DFT results

Formula, Case, Functional, Remark, log K at 25 °C
the aqueous equilibrium [MoO4]²⁻ + C6H6O2 ⇌ [MoO3(C6H4O2)]²⁻ + H2O, "ligand, in any protonation state: catecholate", r²SCAN-D4/SMD//B3LYP-D4 with 12 explicit outer waters, "not checked against measurements, and ωB97M-V/SMD's mean absolute error on binding constants is 1.8 log units", -0.6